Calculated properties

| formula | space group | theory | lattice constant a [Å] | lattice constant c [Å] | density [g/cm³] | mean distance to the nearest neighbour [Å] | shortest distance between two atoms [Å] |
|---|---|---|---|---|---|---|---|
| V₂Pt | No. 139 | r2SCAN meta-GGA | 2.654 | 11.89 | 11.78 | 2.654 | 2.654 |